Simulation summary

## Ta4FeP (P4/mcc), +2.4% biaxial strain in the (001) plane, other dimensions held
r2SCAN meta-GGA results
average nearest-neighbor distance: 2.573 angstrom
min. Ta–1NN distance: 2.590 angstrom
maximum distance from Ta to its first-shell neighbors: 3.392 angstrom

## HgMg2Zn2STe4 (P1), on the lattice of HgZn2Cd2STe4
r2SCAN meta-GGA results
average nearest-neighbor distance: 2.586 angstrom
Mg-site bond length averaged over the 4 nearest neighbours: 2.716 angstrom